crystal	symmetry	functional	reflectance at a wavelength of 450 nm [%]	reflectance at a wavelength of 550 nm [%]	reflectance at a wavelength of 633 nm [%]	reflectance at a wavelength of 650 nm [%]
tetragonal Ba1 In6 Rh1	P4/mmm, tetragonal	r2SCAN	60	58	57	57